Simulation summary

| formula | symmetry | case | theory | remark | gallium-69 contact hyperfine constant [MHz] | dipolar hyperfine coupling T(⁶⁹Ga) (A∥ = A_iso + 2T) [MHz] |
|---|---|---|---|---|---|---|
| wurtzite GaN | P63mc | Mn on Ga's site next to Si on Ga's site, charge +1, spin 2, about Cs symmetry, nucleus: Ga with 4 N at 1.93 to 1.95 Å, 3.23 Å from the atom with the most spin, mean of 2 alike | r2SCAN on HSE06 geometries | the isotropic part lacks core polarization; in a test radical the isotropic part was over 25% off the all-electron value | 17.3 | 1.11 |
| β-gallia | - | Mg–Al complex (Mg_Ga–Al_Ga), charge +1, spin 1, on the Ga site with 6 O at a mean 2.00 Å and the Ga site with 6 O at a mean 2.00 Å, about C1 symmetry, nucleus: Ga with 6 O at 1.93 to 2.11 Å, 2.11 Å from the atom with the most spin | DD-PBE0 on HSE06 geometries | the isotropic part lacks core polarization | -19.0 | 0.20 |